First-principles data

Task: estimate the LAK on r2SCAN geometries result for a Zn atom (bonded to 4 O; 3.48 Å from the defect) (the lower in coupling of 2 such) at an O vacancy with one H 2.8 Å away (charge -1; as H on metal; the missing O was bonded to 1 Ga and 2 Zn; the metals nearest to the vacant site are Zn at 1.5 Å, Ga at 1.6 Å, Zn at 1.9 Å, Zn at 3.2 Å and Zn at 3.5 Å) in a-GaZnO (Ga:Zn = 1:5) (remark: such values missed their lab check; a learned potential made the glass; metals trap two of the electrons, and in HSE06 such forms are almost never as stable as charge +1).
Answer: ⁶⁷Zn quadrupole coupling C_Q (eQV_zz/h) 6.7 MHz